First-principles data

| Compound | Functional | Result |
|---|---|---|
| TiC electrode on a HfO<sub>2</sub>/SiO<sub>2</sub> gate dielectric (2.5 nm/0.7 nm) with 3 oxygen-plane and 4 contact-plane vacancies and the second plane containing 3 nitrogen and 1 oxygen | GGA-PBEsol | work of separation 10.9 J/m² |
| WC on 1.4 nm HfO2 and 0.7 nm SiO2, oxygen plane with 3 N | GGA-PBE | work of separation 6.41 J/m² |
| Σ7(21-30) GB in Ti with two segregated Ni solutes | GGA-PBE | work of separation 3.40 J/m²; GB segregation energy -0.924 eV per solute; E<sub>seg</sub> of the least bound solute -1.06 eV |
| NbN/2.5 nm HfO<sub>2</sub>/0.4 nm SiO<sub>2</sub> gate stack with 3 N in the O layer | PBEsol rigid separation | work of separation 7.84 J/m² |